C-type yttria, Sb(Y), charge -3, spin 1/2, on the Y site with 6 O at a mean 2.28 Å, about C2 symmetry, nucleus: Y with 6 O at 2.19 to 2.35 Å, 5.85 Å from the atom with the most spin, mean of 2 alike by DD-PBE0 on HSE06 geometries (remark: this charge is never the stable one; the isotropic part lacks core polarization) => isotropic part of the ⁸⁹Y hyperfine tensor -4.03 MHz, Y-89 axial HFCC b (A∥ = a_iso + 2b) -0.21 MHz